Simulation summary

Q: What does transition-state theory on HSE06-D3(BJ)//r2SCAN+rVV10 give for the reaction O-H* + Ir(acac)3 → O-Ir(acac)2* + Hacac (Ir(acac)3 = tris(acetylacetonato)iridium) at a full inhibitor layer of (dimethylamino)trimethylsilane (bound by SiMe3(NMe2) + H* → SiC3H9* + C2H7N; 2.8 per nm²), less one molecule per cell, on amorphous SiO2 with 4.1×10¹⁴ OH/cm² (at a gas pressure of 10 Pa, in a 1.45 nm² simulation cell) (remark: not checked against measurements; from a constrained structure, not a true saddle; one patch of a glass that a learned potential made; the slab has a lower form; the top may be a constrained point on the way into the layer; with estimated vibrations)?
A: The log10 of the net rate per site in s⁻¹ at 150 °C, ignoring competing reactions is -14.6, the log10 of the net rate per site in s⁻¹ at 250 °C, ignoring competing reactions is -12.6 and the log10 of the net rate per site in s⁻¹ at 350 °C, ignoring competing reactions is -11.3.

Task: estimate the transition-state theory on rev-vdW-DF2//r2SCAN+rVV10 result for the reaction Ru(EtCp)* + H2 → RuH(EtCp)* + H* (with that H on an atom that held the fragment) on amorphous TiO2 at 4.1 OH·nm⁻² bearing the O-Ru(EtCp)* species left when Ru(EtCp)(NC4H4) reacts with O-H* and loses its pyrrolyl ligand as pyrrole (at a gas pressure of 10 Pa, in a 1.46 nm² simulation cell) (remark: not checked against measurements; one patch of a glass that a learned potential made; with estimated vibrations).
Answer: log10 k_fwd (k_fwd in s⁻¹, adsorbed reactant) at 250 °C 2.9

Q: What does transition-state theory on rev-vdW-DF2//r2SCAN+rVV10 give for HfCl4 adsorbed on a full inhibitor layer of butyltrihydroxysilane (bound by Si(nBu)(OH)3 → SiC4H11O3* + ½ H2; 5.1 per nm²), less one molecule per cell, on bare Ru(0001) (1.57 nm² cell, gas at 10 Pa) (remark: not checked against measurements; it binds more strongly between the inhibitors; the reference layer relaxed to a lower form; with estimated vibrations)?
A: The log10 of the equilibrium fractional coverage by the intact molecule at 250 °C, ignoring reactions is -10.1.

Q: What does transition-state theory on r2SCAN+rVV10 give for the reaction Ru(tmm)(CO)3 → Ru(tmm)(CO)2* + CO* (Ru(tmm)(CO)3 = tricarbonyl(trimethylenemethane)ruthenium) at a full inhibitor layer of butyl(dimethylamino)dimethylsilane (bound by SiMe2(nBu)(NMe2) → SiC8H20N* + ½ H2; 1.3 per nm²) on clean (111) surface of copper (at a gas pressure of 10 Pa, in a 1.48 nm² simulation cell) (remark: not checked against measurements; from a constrained structure, not a true saddle; the inhibitors move aside, over an unknown barrier; the top may be a constrained point on the way into the layer; the top may be too high; with estimated vibrations)?
A: The log10(ν / s⁻¹) of the reaction out of the adsorbed state at 250 °C is 13.0.